## MnS4Se2W2 (No. 7), (100) face, S termination above W, S and Se
r2SCAN+rVV10 results
average surface energy of the two slab faces: 0.19 J/m2
cleavage energy Ecl: 23.9 meV Å⁻²
mean direction-averaged surface stress (tensile positive): 0.0 N/m

## Co3GaTi2 (No. 164), (0001) face, Ga termination above Co and, on the other side, Co termination above Ti
DFT (r2SCAN) results
average surface energy of the two slab faces: 2.71 J/m2
mean direction-averaged surface stress (tensile positive): 1.0 N/m

## Al3Co2CuZr3 (No. 189), (11-21) face, 2 Co termination above 2 Zr and, on the other side, CuAl termination above Zr
DFT (r2SCAN) results
average surface energy of the two slab faces: 1.96 J/m2
mean direction-averaged surface stress (tensile positive): 1.6 N/m

## SrZn11 (No. 141), (210) face, Zn termination above Zn and 3 Zn and, on the other side, Zn termination above 3 Zn
DFT (r2SCAN) results
average surface energy of the two slab faces: 1.04 J/m2
mean direction-averaged surface stress (tensile positive): 0.9 N/m

## La2Pt3CuSi4 (P-4m2), (100) surface, ending in LaPt2Si2 over LaPtCuSi2 and, on the other side, ending in LaPtCuSi2 over LaPt2Si2
DFT (r2SCAN) results
average surface energy of the two slab faces: 1.39 J/m2
mean direction-averaged surface stress (tensile positive): 2.3 N/m

## Ca2Au2InAl3 (Cm), (100) surface, ending in Ca over In and, on the other side, ending in Ca over Al
DFT (r2SCAN) results
average surface energy of the two slab faces: 0.88 J/m2
mean direction-averaged surface stress (tensile positive): 0.6 N/m

## NiAs-type IrSn, (0001) face, Sn termination above Ir and, on the other side, Ir termination above Sn
DFT (r2SCAN) results
average surface energy of the two slab faces: 2.10 J/m2
mean direction-averaged surface stress (tensile positive): -1.3 N/m

## Ga3O2Sc9 (No. 164), (10-11) face, Sc6O2 termination above Sc3Ga3 and, on the other side, Sc3Ga3 termination above Sc6O2
DFT (r2SCAN) results
average surface energy of the two slab faces: 1.27 J/m2
mean direction-averaged surface stress (tensile positive): 2.1 N/m

## Ba2InIrO6 (No. 12), (20-1) face, In termination above Ba and, on the other side, Ba termination above O
DFT (r2SCAN) results
average surface energy of the two slab faces: 0.88 J/m2
mean direction-averaged surface stress (tensile positive): 0.7 N/m

## alarsite (aluminum arsenate), (10-11) face, a half-occupied layer of Al termination above AlO
DFT (r2SCAN) results
average surface energy of the two slab faces: 1.08 J/m2
energy of filled surface states above the top of the valence band: 1.48 eV
surface LUMO depth below the bulk conduction band minimum: 0.17 eV
mean direction-averaged surface stress (tensile positive): 0.7 N/m

## Fe3GeZr2 (No. 194), (0001) face, Ge termination above Zr and, on the other side, Zr termination above 3 Fe
DFT (r2SCAN) results
average surface energy of the two slab faces: 2.28 J/m2
mean direction-averaged surface stress (tensile positive): 3.5 N/m

## AlInSeTe3Zn (No. 1), (001) face, a half-occupied layer of In termination above 2 Te and, on the other side, a half-occupied layer of In termination above Te
r2SCAN+rVV10 results
average surface energy of the two slab faces: 0.62 J/m2
surface LUMO depth below the bulk conduction band minimum: 0.53 eV
mean direction-averaged surface stress (tensile positive): 1.2 N/m

## FeMoV2 (No. 225), (111) face, Fe termination above V and, on the other side, V termination above Mo
DFT (r2SCAN) results
average surface energy of the two slab faces: 2.96 J/m2
mean direction-averaged surface stress (tensile positive): 0.6 N/m

## NpCu4Al8 (I4/mmm), (101) surface, ending in Al over Cu2Al2 and, on the other side, ending in Al over NpCu2Al2
DFT (r2SCAN) results
average surface energy of the two slab faces: 1.37 J/m2
mean direction-averaged surface stress (tensile positive): 1.7 N/m

## PKU-5 (Al4B6O15), (10-10) surface, ending in 2 O over B3O3 (out of B4O4), Al, B, O, 2 O (out of BO2) and O and, on the other side, ending in O over B (out of BO2), O, BO (out of B4O4) and O
DFT (r2SCAN) results
average surface energy of the two slab faces: 1.28 J/m2
energy of filled surface states above the top of the valence band: 1.49 eV
surface LUMO depth below the bulk conduction band minimum: 0.69 eV
mean direction-averaged surface stress (tensile positive): -0.8 N/m

## Al12Ru4Y3 (No. 194), (0001) face, 3 Al termination above Ru4Al2 and, on the other side, Y3Al4 termination above 3 Al
DFT (r2SCAN) results
average surface energy of the two slab faces: 1.78 J/m2
mean direction-averaged surface stress (tensile positive): 0.7 N/m